Calculated properties

Crystal, Symmetry, Case, Theory, Remark, Result
N_O defect near the interface between amorphous HfO2 and the amorphous InGaZn4O7 beneath it, -, "4.0 Å into the amorphous InGaZn4O7 from interface 2, at a site bonded to 1 Ga + 2 Zn, Fermi level at the VBM of amorphous InGaZn4O7, against N2 molecules and O2 molecules", HSE, one site in one model; not converged with the cell's size; not checked against measurements, "ΔEf, charge state +2 0.50 eV; ΔEf, charge state -1 6.65 eV"
distorted form of the adsorbate-free c-TaN(100) surface, -, "surface Ta atom (bonded to 5 N, and to 2 C of the adsorbate; 0.7 Å below the adsorbate-free surface's top heavy atom) beside intact adsorbed CoCp2, adsorbate coverage of 0.65 per nm²", PBEsol ΔSCF on r2SCAN+rVV10 geometries, "its lab check passed, but had no case like this; the thin slab distorts; the surface is metastable, as it has a lower form; partly dissociated, with a bond stretched by over 18%; the slab is probably too thin, so it may be 0.4 eV off", ΔBE(Ta 4f7/2) vs. the substrate peak -0.13 eV
cubic indium oxide, -, "tungsten-vacancy pair (W_In–Va_In), charge +1, spin 1/2, on the In site with 6 O at a mean 2.18 Å and the In site with 6 O at a mean 2.19 Å, about C1 symmetry, nucleus: In with 6 O at 2.11 to 2.22 Å, 2.16 Å from the atom with the most spin", DD-PBE0 on HSE06 geometries, this charge is never the stable one, ¹¹⁵In nuclear quadrupole coupling constant -107 MHz; net spin within the atom's Voronoi cell -0.006 electrons
"wurtzite AlN (0001) slab model (space group P63mc, 7 cation layers, no substrate)", -, "2 × 2, OH⁻ and H⁺ adsorbed on the positive and negative faces respectively, 3 of each per cell, 1 In for Al per 33 Å² cell in the outermost cation layer on the negative side", r2SCAN+rVV10, not checked against measurements; sensitive to the arrangement of H; the k-mesh can miss a band edge, ionization potential of the positively poled surface 5.37 eV; ionisation potential at the negatively polarised face 3.49 eV; electron affinity E_vac − EC on the side with positive bound polarization charge 2.87 eV; electron affinity (EA) on the face with negative polarisation charge 0.99 eV; computed band gap Eg (counting any surface states) 2.50 eV
hydroxylated (-111) face of monoclinic-phase HfO2 with singly coordinated OH at 2.3 nm⁻² and bridging OH at 2.3 nm⁻², -, "band of the Hf-O stretch of O bonded to two Hf and Ru (mixed with the skeletal bend at Hf bonded to six O; one mode per cell) at the reacting site after the step O-H* + Ru(EtCp)(dmpd) → O-Ru(EtCp)* + Hdmpd (dmpd = 2,4-dimethylpentadienyl), 1.3 nm² per periodic cell", r2SCAN+rVV10, "the product may have lower forms; less sure, as it couples to atoms that were held", weight of the assigned motion in the band 34 %
the reaction Ru(cymene)(chd)* → Ru(cymene)* + chd* on Ru(10-15) precovered with 5.9 CO per nm², -, "1.69 nm² cell, chd: 1,3-cyclohexadiene, cymene: p-cymene", r2SCAN+rVV10//rev-vdW-DF2, the same calculation in rev-vdW-DF2 missed its lab check on clean surfaces' barriers, "ΔΔE_TS (covered − clean, each vs. gas phase) 1.28 eV"
monoclinic zirconia, "P21/c, No. 14", "gallium-tantalum pair (Ga_Zr–Ta_Zr), spin-1/2 center with charge +1 and roughly C1 symmetry", r2SCAN on HSE06 geometries, "a lower, rearranged state exists", N↑ − N↓ summed over all Ga atoms -0.01 electrons; N↑ − N↓ summed over all O atoms 1.04 electrons; N↑ − N↓ summed over all Ta atoms 0.00 electrons; N↑ − N↓ summed over all Zr atoms -0.04 electrons
the reaction TiCpCl3(g) + 7/2 SiH3CH3(g) → TiSi2(s) + 17/6 CH3CCH(g) + 3/2 SiCl2(g) + 22/3 H2(g), -, -, CCSD(T) with measured sublimation enthalpies and rev-vdW-DF2's formation energy of the solid, -, ΔH_298K for the reaction 8.46 eV
aqueous cleavage of the Si-Si bond of SiH(OSiH3)(SiH3)-SiH3 (a cluster model of silicon's native oxide) by water (helped by H3PO4), -, "3 additional explicit H₂O, etchant at 1 mol L⁻¹, associative reaction path", r2SCAN-D4/SMD//B3LYP-D4, this method missed its lab check; the change with temperature is unreliable, common logarithm of the transition-state theory (TST) rate per bond per second in 1 molar etchant at 80 °C -6.7; common logarithm of the transition-state theory (TST) rate per bond per second in 1 molar etchant at 160 °C -5.1
MoN, Pnma, "Pd migration by the vacancy mechanism, on Mo's site, paired with a vacancy of Mo, axes b < c < a", PBEsol on r2SCAN geometries, "not checked against measurements; the perfect host can distort, which makes this less sure; a structure wasn't relaxed in its final electronic state; activation energies built on it missed their lab check", "energy barrier for migration parallel to [010] 2.95 eV; upper bound on the 3D migration barrier 3.05 eV; peak energy of the highest impurity–vacancy exchange step, measured from the most strongly bound impurity–vacancy pair 0.79 eV"
"α-In2Se3-type AlInS3 QL, atomic order S-Al-S-In-S (bottom first)", -, "reference: polar form with bottom tetrahedral metal, reversed-polarization form at its own equilibrium lattice constant", r²SCAN, not checked against measurements, ΔE_tot w.r.t. the polar polymorph 286.88 meV per 5-atom cell
zinc-blende gallium arsenide, "F-43m, No. 216", "carbon-vacancy pair (C_As–Va_As), charge +1, spin 1/2, about Cs symmetry, nucleus: As with 4 Ga at 2.45 to 2.48 Å, 2.45 Å from the atom with the most spin, mean of 2 alike", PBEsol on HSE06 geometries, this charge is never the stable one, quadrupole coupling constant e²qQ/h of ⁷⁵As 29.1 MHz; net spin within the atom's Voronoi cell 0.029 electrons